Computed values

* In₅Ga₂AlN₈ (P3m1), [11̄00]–[112̄0] shear strain: +1.12%: GGA-PBEsol (remark: doubtful: the gap is so narrow that the bands may be crossed or inverted) calculated minimum direct energy gap 0.137 eV
* Ga2AlAs3 (Cm): HSE06@PBE calculated E_gap 1.5 eV
* Zr₅TaGe₄ (P4/m), -1% (001) biaxial strain: r²SCAN volume 19 Å3/atom
* TaCoNi₂ (Amm2): r²SCAN D(E) averaged from about 0.2 eV below to about 0.2 eV above EF 0.368 states/eV per atom
* 21R-SiC, [11̄00]–[112̄0] shear strain: +4.5%: GFN1-xTB (tight binding) me* 0.57 m_0; vs lab value: unstrained SiC (phase not stated): electron mass = 0.6 m_e
* IrPt₂PdSi₄ (Pm), uniaxially strained by -0.8% along [001]: GGA-PBEsol longest Ir–neighbour distance in the first coordination sphere 2.908 Å, strain averaged over the two transverse directions 0.277 %
* BiOI, two-dimensional (2D) nanosheet: HSE06@PBE EA 4.5 eV
* TaMoPt₈ (Cmmm): rMS-RPBEl calculated E_gap 0.0 eV
* Nb₉AsO₂₅ (P4/n): r²SCAN volume 14 Å3/atom
* Cd₂ZnS₂Se (P3m1), under 1.5 GPa pressure: GW (G₀W₀@LDA) calculated minimum direct energy gap 1.165 eV
* Cs₂AgSnBr₅Cl (I4mm): r²SCAN volume 34 Å3/atom
* MgCd₃Se₄ (C2/m), uniaxially strained by +2% along [100]: GGA-PBEsol D(E) averaged from about 0.2 eV below to about 0.2 eV above EF 0.143 states/eV per atom, strain energy 2.084 meV atom⁻¹, stress along the uniaxial loading direction (positive for tension) 1.623 GPa